DFT results

film of Ta₃N₅(001) on LuNiSb(110)
functional: r2SCAN+rVV10 with HSE06 band edges
ΔEv (film relative to the substrate): -2.25 eV
ΔEc (film relative to the substrate): -0.356 eV

P-4m2 AlInP2(100) [zincblende (110)] on I41/amd TaBO4(100)
functional: r2SCAN+rVV10 with HSE06 band edges
ΔEv (film relative to the substrate): 3.25 eV
ΔEc (film relative to the substrate): 0.139 eV

F-43m TiPtGe(110) on P-43m Cu3VS4(110)
functional: r2SCAN+rVV10 with HSE06 band edges
ΔEv (film relative to the substrate): 0.560 eV
ΔEc (film relative to the substrate): 0.0628 eV

film of Ge₂Sb₂Te₅(0001) on SnSb₂Te₄(0001)
functional: r2SCAN+rVV10 with HSE06 band edges
ΔEv (film relative to the substrate): 0.0340 eV
ΔEc (film relative to the substrate): 0.149 eV

P42/mnm MgTa2O6(100) on Fm-3m CdO(100)
functional: r2SCAN+rVV10 with HSE06 band edges
ΔEv (film relative to the substrate): -0.641 eV
ΔEc (film relative to the substrate): 2.92 eV

film of SrMg₂Sb₂(101̄1) on AlSb(110)
functional: r2SCAN+rVV10 with HSE06 band edges
ΔEv (film relative to the substrate): 0.117 eV
ΔEc (film relative to the substrate): -0.142 eV

film of Ca₃BiN(110) on Na₂Te(110)
functional: r2SCAN+rVV10 with HSE06 band edges
ΔEv (film relative to the substrate): 2.20 eV
ΔEc (film relative to the substrate): 0.185 eV

film of hexagonal BN(0001) on ZnSe(110)
functional: r2SCAN+rVV10 with HSE06 band edges
ΔEv (film relative to the substrate): -0.870 eV
ΔEc (film relative to the substrate): 2.31 eV

film of SrMg₂As₂(0001) on MnS(100)
functional: r2SCAN+rVV10 with HSE06 band edges
ΔEv (film relative to the substrate): 0.797 eV
ΔEc (film relative to the substrate): -0.165 eV

Fm-3m Li2Se(110) on Pnma CaTiO3(100)
functional: r2SCAN+rVV10 with HSE06 band edges
ΔEv (film relative to the substrate): 2.03 eV
ΔEc (film relative to the substrate): 1.78 eV

film of SrS₂(100) on Na₂S(111)
functional: r2SCAN+rVV10 with HSE06 band edges
ΔEv (film relative to the substrate): 1.10 eV
ΔEc (film relative to the substrate): -0.108 eV

film of NaF(100) on CsCuO(100)
functional: r2SCAN+rVV10 with HSE06 band edges
ΔEv (film relative to the substrate): -4.87 eV
ΔEc (film relative to the substrate): 1.78 eV

film of tetragonal ZrO₂(001) on CoAl₂O₄(100)
functional: r2SCAN+rVV10 with HSE06 band edges
ΔEv (film relative to the substrate): -1.02 eV
ΔEc (film relative to the substrate): -0.412 eV

film of BaZrO₃(110) on GaAs(110)
functional: r2SCAN+rVV10 with HSE06 band edges
ΔEv (film relative to the substrate): -3.31 eV
ΔEc (film relative to the substrate): 0.0609 eV

Pmc21 ScAlN2(010) [wurtzite (10-10)] on Fm-3m CaO(100)
functional: r2SCAN+rVV10 with HSE06 band edges
ΔEv (film relative to the substrate): 1.44 eV
ΔEc (film relative to the substrate): 0.343 eV

Fm-3m PbS(111) on P-3m1 MgCl2(0001)
functional: r2SCAN+rVV10 with HSE06 band edges
ΔEv (film relative to the substrate): 5.10 eV
ΔEc (film relative to the substrate): -1.46 eV